[GGA-PBEsol] WMoS6 (tungsten molybdenum sulfide) [Amm2]: atomic volume = 29.5 Å^3/atom